The etch step (*O)2SiF2 + HF(g) + H2O(g) → (*O)SiF3 + *OH + H2O(g) (HF breaking the Si-O back bond, with H2O as the proton's relay) on α-quartz SiO2(0001) with 9.7 F per nm² (1.44 nm² cell) was studied in transition-state theory on HSE06-D3(BJ)//r2SCAN+rVV10 with a ωB97M-V cluster correction (remark: r2SCAN+rVV10 missed its lab check on barriers; a barrierless path may exist; the saddle may be that of another motion), where its log10 of the elementary-step rate constant in s⁻¹ from the adsorbed state at T = 25 °C equals -4.0, its log10 of the elementary-step rate constant in s⁻¹ from the adsorbed state at T = 250 °C equals 2.1 and its log10 of the elementary-step rate constant in s⁻¹ from the adsorbed state at T = 600 °C equals 5.3.